Calculated properties

Within r2SCAN ΔSCF, an In atom (with a share of the trapped electrons; neighbours O at 2.10, 2.13, 2.17 and 2.22 Å; nearest metal Zn at 2.98 Å; 1.97 Å from the defect) at an O vacancy (charge 0; the missing O was bonded to 3 In and 1 Zn; nearest metals In at 2.0 Å, In at 2.2 Å, In at 2.5 Å, Zn at 3.3 Å and In at 3.5 Å) in amorphous In-Zn oxide (In:Zn = 5:1) (remark: not checked against measurements; a learned potential made the glass; it may ionize in a larger cell) is found to have a core-level In 3d binding-energy shift (relative to its element's mean in the defect-free film) of -0.67 eV.

A metal with a share of the trapped electrons at an O vacancy (charge 0) in amorphous In-Ga-Zn oxide (In:Ga:Zn = 5:1:6) was studied in r2SCAN ΔSCF (remark: not checked against measurements; a learned potential made the glass; some sites may ionize in a larger cell; some sites include a lasting rearrangement of the glass), where its core-level In 3d binding-energy shift (relative to its element's mean in the defect-free film, highest of 26 sites where that is In) equals 0.16 eV, its scatter (1σ) of the core-level In 3d binding-energy shift (over 26 sites where that is In) equals 0.26 eV, its core-level In 3d binding-energy shift (relative to its element's mean in the defect-free film, mean over the 14 sites where it's bonded to 3 O) equals -0.32 eV, its core-level In 3d binding-energy shift (relative to its element's mean in the defect-free film, mean over the 9 sites where it's bonded to 4 O) equals -0.31 eV, its core-level In 3d binding-energy shift (relative to its element's mean in the defect-free film, mean over the 3 sites where it's bonded to 5 O) equals -0.16 eV and its core-level Zn 2p binding-energy shift (relative to its element's mean in the defect-free film, mean over 9 sites where that is Zn) equals 0.08 eV.

Within HSE06 ΔSCF on r2SCAN geometries, an In atom (with a share of the trapped electrons; neighbours O at 2.12, 2.14, 2.21, 2.21 and 2.38 Å; nearest metal In at 2.81 Å; 4.39 Å from the defect) at interstitial H (charge -1; as a hydroxyl; nearest metals In at 2.4 Å, In at 2.5 Å, In at 2.6 Å, Zn at 2.6 Å and In at 2.9 Å) in amorphous In-Zn mixed oxide with a molar In-to-Zn ratio of 2:1 (remark: not checked against measurements; a learned potential made the glass; the structure isn't a minimum in HSE06; it may ionize in a larger cell; metals trap two of the electrons, and in HSE06 such forms are almost never as stable as charge +1; includes a lasting rearrangement of the glass; without the cell's charged background, about 0.2 eV higher per unit of positive charge) is found to have a core-level In 3d binding-energy shift (relative to its element's mean in the defect-free film) of -0.79 eV.

Within r2SCAN ΔSCF, an In atom (neighbours O at 2.02, 2.16, 2.18, 2.20, 2.26 and 2.51 Å; nearest metal Ga at 3.11 Å) in amorphous In-Ga mixed oxide with a molar In-to-Ga ratio of 1:2 (pristine, quenched model 5) (remark: not checked against measurements; a learned potential made the glass) is found to have a core-level In 3d binding-energy shift (relative to its element's mean in the defect-free film) of 0.05 eV.